Simulation summary

Ti$_2$FeB$_6$ (R$\bar{3}$m, #166)
functional: r²SCAN
volume: 8.5 Å³ per atom

Y$_2$AlC (R$\bar{3}$m, #166)
functional: PBEsol
volume: 21.1 Å³ per atom